{"compound": "Hf", "space_group": "P6_3/mmc", "system": "interstitial Cr (Cr_{i})", "method": "RPBE on r²SCAN geometries", "μ(Cr) [Bohr magnetons]": 0}